Within HSE06-D3//r²SCAN+rVV10, O3 precursor or reactant on an unpassivated monoclinic ZrO2(-111) surface (coverage 0.75 × 10¹⁴ cm⁻², molecular state) is found to have a binding energy to the surface (negative if bound) of -1.01 eV.

Within r2SCAN, an Cu atom dissolved interstitially in amorphous Si2N2O (total cell charge +2, mean over cells of the lowest-energy site) (remark: a learned potential made the glass; the guest binds to a flaw of the glass in some cells) is found to have a Q_B(Cu) of 1.00 e and a total spin magnetic moment of 1 μ_B.

the gas-phase reaction SnBr3 → SnBr2 + Br was studied in a collision-limit estimate on CCSD(T)//PBE0-D3(BJ) (remark: not checked against measurements), where its upper bound on log10(k∞/s⁻¹) at 200 °C equals 2.1, its upper bound on log10(k∞/s⁻¹) at 300 °C equals 4.6 and its upper bound on log10(k∞/s⁻¹) at 400 °C equals 6.4.

Within HSE06, an O interstitial complexed with Hf replacing In in monoclinic InGaZnO4 (IGZO) (P2/m) (Ga and Zn ordered in rows, charge 0, spin 1/2, on the In site with 6 O at a mean 2.19 Å, about Cs symmetry, nucleus: Zn with 6 O at 2.02 to 2.26 Å, 2.07 Å from the atom with the most spin) (remark: this charge is never the stable one; the isotropic part lacks core polarization) is found to have a principal component of A(⁶⁷Zn) with the smallest absolute value of -21.6 MHz, a principal component of A(⁶⁷Zn) with the second-largest absolute value of -23.2 MHz and a ⁶⁷Zn principal hyperfine coupling constant (largest in magnitude) of -24.3 MHz.

the reaction cyclo[CH(SiI)CHCHCHCH]* → (Cp)* + SiI* on Si-terminated hexagonal MoSi2(10-11) was studied in harmonic transition-state theory on RPBE//rev-vdW-DF2 (remark: the surface itself rearranges), where its log10 of the forward rate constant in s⁻¹ at 200 °C equals 3.7, its log10 of the forward rate constant in s⁻¹ at 300 °C equals 5.4, its log10 of the forward rate constant in s⁻¹ at 400 °C equals 6.6 and its base-10 logarithm of the per-site reverse rate constant in s⁻¹ at 300 °C and unit coverages equals 5.4.

Within r²SCAN+rVV10, bare Pt(111) (0.80 nm² cell) (remark: r2SCAN+rVV10's magnetism here may be an artefact) is found to have a surface work function of 5.79 eV.

Within r²SCAN-D4//ωB97X-D3(BJ), the gas-phase dissociative electron attachment e⁻ + TaCl4(OiPr) → TaCl4⁻ + OiPr (remark: not checked against measurements; a ground state's spin is unsure) is found to have a reaction threshold energy from thermochemistry at 0 K of 2.47 eV.

Within r²SCAN+rVV10, a gain peak (mostly the symmetric C-H stretch of CH3 bonded to O; the higher in wavenumber of 2 such) in the infrared difference spectrum (after less before, reacting groups only, field normal to the surface, 20 cm-1 line width) of the step O-H* + Hf(OMe)4 → O-Hf(OMe)3* + MeOH on OH-terminated α-Al2O3(0001) with 15.3 bridging OH nm⁻² (A_cell = 1.4 nm²) (remark: not checked against measurements; the product may have lower forms) is found to have a height-matched single-line IR intensity gained per simulation cell of 58 km/mol.

rock-salt MgO with 2 Be for Mg in 16 formula units (one quasi-random cell, (111) film at -1% biaxial strain, space group P1, pseudocubic axes a ≤ b ≤ c, single domain at 0 K and fixed strain) was studied in PBEsol (remark: the same calculation in r2SCAN+rVV10 missed its lab check; r2SCAN+rVV10 misses the rise in permittivity seen in real (Be,Mg)O films), where its min. principal dielectric constant (static) equals 9.50, its intermediate principal value of the static permittivity tensor equals 10.4 and its largest principal component of the total (electronic + ionic) static dielectric tensor equals 10.7.

Within harmonic transition-state theory on r²SCAN+rVV10//rev-vdW-DF2, the reaction Ru(cymene)(chd)* → Ru(cyclo[C(C(CH3)2)CHCHC(CH3)CHCH])(chd)* + H* on Ru(0001) precovered with 3.8 NH per nm² (1.59 nm² cell, chd: 1,3-cyclohexadiene, cymene: p-cymene) (remark: the same calculation in rev-vdW-DF2 missed its lab check on clean surfaces' barriers; the barrier may be too high, as the path starts above the reactants' lowest state; any barrier to entering the layer is left out; may be too fast, as any rise to the separated fragments isn't counted) is found to have a decadic logarithm of the reactive sticking coefficient at 300 °C in the absence of blocking by the layer of 0.0.

Within ωB97M-V/SMD//B3LYP-D4, the first transition state in the aqueous cleavage of the Si-O bond of Si(OSiH3)2(OH)-OSiH3 (a cluster model of SiO2) by HF with H3PO4 (3 further explicit waters, etchant at 1 mol/L, its parts already together, associative path; at this point: Si-F forms) is found to have a Wiberg bond index (WBI) for the Si-O bond to the departing group of 0.72, an IAO charge on the central Si atom of 1.91 e, an IAO charge q(O) of the leaving atom of -1.00 e and a Wiberg bond index (WBI) for the incipient Si–F bond of 0.22.

Within HSE06, In replacing Si in sinoite (disilicon dinitride oxide) (remark: a lower state may be missing; not checked against measurements) is found to have a PL FWHM (300 K, electron capture, initial charge 0) of 0.77 eV.